Simulation summary

amorphous InGaZnO4, In atom (bonded to 5 O; 3.99 Å from the defect) at interstitial H (charge +1; as a hydroxyl; nearest metals Ga at 2.4 Å, Zn at 2.4 Å, Zn at 2.5 Å, Zn at 2.8 Å and Ga at 2.9 Å)
functional: LAK on r2SCAN geometries
remark: such values missed their lab check, which had only other elements; a learned potential made the glass; the sign means little, as η is near 1
nuclear quadrupole interaction constant C_Q(¹¹⁵In): -75 MHz